DFT results

At the B2GP-PLYP-D3(BJ)//ωB97X-D3(BJ) level, the gas-phase dissociative electron attachment e⁻ + TeCl(OSiMe3) → Te(OSiMe3)⁻ + Cl (remark: not checked against measurements) shows a reaction threshold energy from thermochemistry at 0 K of 0.69 eV.